First-principles data

Calculations on FeCo3 (space group R-3m) with PBEsol yield a density of states within about 0.2 eV of the Fermi energy of 1.108 states/eV per atom, an average Fermi velocity of 2.968 10⁵ m/s and a largest single-site spin moment (m_max) of 2.261 Bohr magnetons. With HSE06, we obtain for the (10-10) surface of LiLaAg2P2 (space group P-3m1) (7.4 Å film) (remark: doubtful: it includes the strain energy of another functional's geometry) a γ_surf of 1.16 J m⁻². Calculations on the (10-10) ε-indium sulphide surface (thickness t = 7.6 Å) with PBEsol yield an electron affinity (EA) of 4.83 eV. Calculations on Ti_V in sulvanite-type copper vanadium telluride (1 out of 4) with BEEF-vdW yield a calculated width of the largest electronic gap close to EF of 0.600 eV and a calculated energy gap between occupied and unoccupied states of 0.000 eV. Calculations on a neutral vanadium-on-Ru antisite defect in TaVRuAl (space group F-43m) (32-site supercell) with PBEsol (remark: doubtful: the moment doesn't fit the electron count, so bands are partly filled on this k-mesh) yield a density of states within about 0.4 eV of the Fermi energy of 0.486 states/eV per atom, an electron spin polarization in an energy window around EF of -0.32 %, a total spin magnetic moment of the cell of 19.93 Bohr magnetons and a largest single-site spin moment (m_max) of 1.891 Bohr magnetons. Calculations on La3Rh2In3 (space group P31m) with r2SCAN+D3(BJ) yield a density of states within about 0.4 eV of the Fermi energy of 0.701 states/eV per atom. With r2SCAN, we obtain for the (11-20) ordered CdS0.4Se0.6 surface (space group R3m) (thickness t = 4.2 Å) a γ_surf of 0.33 J m⁻². With r2SCAN, we obtain for the (100) Mg2Ga2Al3 surface (space group C2/m) (thickness t = 14.2 Å) a γ_surf of 0.76 J m⁻². With SCAN, we obtain for Te_Pb[0] (site 2 of 3) in Pb5SnTe6 (space group P2/m) (24-atom cell, chemical potentials of the pure elements) (remark: doubtful: it includes the strain energy of another functional's geometry) a defect formation enthalpy ΔHf of 1.82 eV. With rSCAN, we obtain for half-Heusler MgNiSb a density of states within about 0.4 eV of the Fermi energy of 0.462 states/eV per atom. With rVV10, we obtain for a neutral Br vacancy (next to 3 Fe) in MnFeBr4 (space group R-3m) (24-atom cell) (remark: doubtful: the cell, or its vacuum, may be too small for this result) a density of states within about 0.4 eV of the Fermi energy of 0.254 states/eV per atom. Calculations on the (11-20) ordered Ga0.75Al0.25N surface (space group R3m) (thickness t = 6.3 Å) with r2SCAN yield a γ_surf of 2.11 J m⁻². With rev-vdW-DF2, we obtain for Au_Pt (site 2 of 5) in Pt12GaSn3 (space group P4/mmm) (1 out of 24) (remark: doubtful: it includes the strain energy of another functional's geometry) a substitution energy of 0.59 eV. Calculations on a thin (010)-oriented layer of Mn2GeO4 (manganese(II) orthogermanate) (approximately 14 Å thick, with Zn on the outermost Mn sites) with r2SCAN yield a VBM depth below vacuum of 4.73 eV. Calculations on the (010) surface of CoPS (cobalt phosphosulphide) (space group P21/c) (thickness t = 13.4 Å) with PBEsol yield a work function of 4.95 eV. Calculations on the (010) HfZr2N surface (space group Immm) (thickness t = 8.8 Å) with v2-sregTM yield a density of states within about 0.2 eV of the Fermi energy of 0.767 states/eV per atom.